{"compound": "GeSi5", "space_group": "I-4m2", "method": "PET-MAD-S 1.6 (machine-learned potential)", "remark": "without LO-TO splitting", "highest phonon wavenumber at q = 0 (without LO–TO splitting) [cm-1]": 498}
{"compound": "Sn2GeSi", "space_group": "No. 25", "system": "(001) in-plane biaxial strain of +0.5%", "method": "r2SCAN+D3(BJ)", "density of electronic states g(E) within roughly 0.2 eV on either side of the Fermi level [states/eV per atom]": 0.033, "energy relative to the unstrained structure [meV atom⁻¹]": 0.423, "average in-plane stress (tensile positive) [GPa]": 0.502}